Simulation summary

At the r²SCAN+rVV10 level, triclinic AuSO$_4$ [P$\bar{1}$] shows an elastic constant (C24) of -6.6 GPa, an elastic constant (C25) of 5.0 GPa, an elastic constant (C26) of 1.5 GPa, an elastic constant (C34) of -10.7 GPa, an elastic constant (C35) of 9.2 GPa and an elastic constant (C36) of -10.8 GPa.

At the r²SCAN level, monoclinic silver palladium gold oxide (AgPd$_2$AuO$_4$) [P2/m] shows an elastic constant (C46) of 2.7 GPa.

At the r²SCAN level, SrSc2Ga4 [Immm] shows an elastic constant (C11) of 64.6 GPa, an elastic constant (C12) of 52.9 GPa, an elastic constant (C13) of 52.4 GPa, an elastic constant (C22) of 131 GPa, an elastic constant (C23) of 27.2 GPa and an elastic constant (C33) of 139 GPa.

At the r²SCAN level, tetragonal magnesium scandium sulfide (MgSc$_8$S$_4$) [I4/m] shows an elastic constant (C16) of 14.1 GPa.

At the r²SCAN level, cubic vanadium manganese iron germanide (VMnFeGe) [F$\bar{4}$3m] shows an elastic constant (C11) of 447 GPa, an elastic constant (C12) of 163 GPa and an elastic constant (C44) of 149 GPa.

According to r²SCAN, rhombohedral scandium bismuth sulfide (Sc$_2$BiS) [R3m] has an elastic constant (C11) of 96.4 GPa, an elastic constant (C12) of 56.5 GPa, an elastic constant (C13) of 70.6 GPa, an elastic constant (C33) of 147 GPa, an elastic constant (C44) of 57.7 GPa and an elastic constant (C14) of -3.2 GPa.

According to r²SCAN+U, tetragonal strontium manganese niobium oxide (Sr$_2$MnNbO$_6$) [I4/m] has an elastic constant (C16) of 7.5 GPa.

At the r²SCAN level, orthorhombic lanthanum lutetium oxide (LaLuO$_3$) [Pnma] shows an elastic constant (C44) of 73.5 GPa, an elastic constant (C55) of 75.6 GPa and an elastic constant (C66) of 83.0 GPa.

At the r²SCAN level, tetragonal Y$_5$MgRh$_4$ intermetallic [P4/mmm] shows an elastic constant (C11) of 133 GPa, an elastic constant (C12) of 85.8 GPa, an elastic constant (C13) of 58.9 GPa, an elastic constant (C33) of 90.6 GPa, an elastic constant (C44) of 35.4 GPa and an elastic constant (C66) of 32.7 GPa.

According to r²SCAN, monoclinic copper fluoride (Cu$_2$F$_5$) [C2/c] has an elastic constant (C44) of 76.5 GPa, an elastic constant (C55) of 27.5 GPa, an elastic constant (C66) of 30.2 GPa, an elastic constant (C15) of -1.3 GPa, an elastic constant (C25) of -13.9 GPa and an elastic constant (C35) of -21.0 GPa.

According to r²SCAN, monoclinic Ca$_3$Ag$_7$Zn$_4$ intermetallic [C2/m] has an elastic constant (C44) of 27.8 GPa, an elastic constant (C55) of 18.1 GPa, an elastic constant (C66) of 25.3 GPa, an elastic constant (C15) of -4.3 GPa, an elastic constant (C25) of -0.5 GPa and an elastic constant (C35) of 5.0 GPa.

According to r²SCAN, monoclinic Y$_8$Ag$_2$In intermetallic [C2/m] has an elastic constant (C11) of 85.0 GPa, an elastic constant (C12) of 28.9 GPa, an elastic constant (C13) of 40.0 GPa, an elastic constant (C22) of 91.0 GPa, an elastic constant (C23) of 38.6 GPa and an elastic constant (C33) of 80.4 GPa.

At the r²SCAN level, triclinic silver palladium gallium fluoride (Ag$_2$PdGaF$_6$) [P$\bar{1}$] shows an elastic constant (C24) of -8.4 GPa, an elastic constant (C25) of -15.7 GPa, an elastic constant (C26) of 2.8 GPa, an elastic constant (C34) of -3.5 GPa, an elastic constant (C35) of 5.6 GPa and an elastic constant (C36) of 3.6 GPa.

According to r²SCAN+U, monoclinic NiTi$_2$O$_2$(PO$_4$)$_2$ [P2$_1$/c] has an elastic constant (C11) of 254 GPa, an elastic constant (C12) of 78.9 GPa, an elastic constant (C13) of 93.5 GPa, an elastic constant (C22) of 158 GPa, an elastic constant (C23) of 72.6 GPa and an elastic constant (C33) of 177 GPa.

At the r²SCAN level, orthorhombic ordered PtIn$_{0.5}$Ga$_{0.5}$ [Pmmn] (remark: elastically unstable) shows an elastic constant (C11) of 178 GPa, an elastic constant (C12) of 107 GPa, an elastic constant (C13) of 126 GPa, an elastic constant (C22) of 308 GPa, an elastic constant (C23) of 96.4 GPa and an elastic constant (C33) of 145 GPa.

At the r²SCAN level, La5Ga4 [C2/m] shows an elastic constant (C11) of 70.0 GPa, an elastic constant (C12) of 36.0 GPa, an elastic constant (C13) of 26.7 GPa, an elastic constant (C22) of 85.2 GPa, an elastic constant (C23) of 33.1 GPa and an elastic constant (C33) of 81.1 GPa.